Computed values

- BeHgS2 [P4/mmm, No. 123]: PBE+D3(BJ) DOS within ~0.2 eV of E_F 0.248 states/eV per atom, mean Fermi velocity ⟨v_F⟩ 6.829 10⁵ m/s
- Pd3Sb [I-4]: LDA DOS within ~0.4 eV of E_F 0.387 states/eV per atom
- ε-tricopper antimonide: SCAN (remark: doubtful: it includes the strain energy of another functional's geometry) E_form 0.07 eV atom⁻¹; vs measured: Cu3Sb (phase not stated): formation enthalpy = -2.5 kcal/mol (298 K)
- In6SbAs5 [P3m1]: GFN1-xTB (tight binding) V/N 29.2 Å³/atom